First-principles data

When a (010)-cut slab of AlGa2NP2 (about 7 Å thick (on the ordered crystal's own axes), with Sb for the outermost P) is calculated with PBE, the mean nearest-neighbour (NN) spacing is 2.081 angstrom, the separation of the outermost nuclei along the surface normal is 7.178 angstrom and the separation between a replacement atom and the closest atom in the rest of the thin film is 2.570 angstrom. When the (11-20) surface plane of AlBNP (space group P3m1) (9.5 Å film) is calculated with WC (remark: doubtful: it includes the strain energy of another functional's geometry), the surface energy σ is 1.39 J/m². When a neutral vacancy on the Cu sublattice in Al4CuRu (space group I422) (24-atom cell) is calculated with PBE, the average DOS within approximately ±0.4 eV of the Fermi level is 0.505 states/eV per atom. We ran LDA on As at the Te position (site 1 of 2) in a sheet of GeSb2Se2Te2 (1 in 8) (remark: doubtful) and found that its WF is 5.89 eV.